DFT results

low-density non-crystalline InGaZnO4 (mass density 5.53 g/cm³), In atom (with a share of the trapped electrons; neighbours O at 2.17, 2.23, 2.29 and 2.30 Å; nearest metal Zn at 3.01 Å; 4.04 Å from the defect) at interstitial H (charge -1; as a hydroxyl; nearest metals Ga at 2.3 Å, Zn at 2.4 Å, Zn at 2.7 Å, Ga at 2.8 Å and In at 2.9 Å) by LAK on r2SCAN geometries (remark: such values missed their lab check, which had only other elements; a learned potential made the glass; metals trap two of the electrons, and in HSE06 such forms are almost never as stable as charge +1; the sign means little, as η is near 1) -> C_Q(¹¹⁵In) -264 MHz, asymmetry parameter of the nuclear quadrupole interaction 0.91